| Crystal | System | Theory | Remark | Result |
|---|---|---|---|---|
| Ga DB (As_2O back-bonded) near Al₂O₃/GaAs(001) with Ga termination | 0.7 Å into the GaAs from interface 1, the upper cation-terminated (001) face of GaAs against Al2O3 | TASK | one site in one model; the same calculation in HSE06 failed its lab check on Si and SiC | E(+1/-1) − E_V, with E_V of GaAs 1.10 eV |
| Ga on As's site near the interface of pseudomorphic Al0.25Ga0.75As on GaAs(001) | 4.9 Å into the Al0.25Ga0.75As from interface 1, at a site bonded to 1 Al + 3 Ga | r2SCAN meta-GGA | one site in one model; one charge is only metastable; not converged with the cell's size; the same calculation in HSE06 missed its lab check | E(+2/+1) − E_V, with E_V of GaAs -0.25 eV |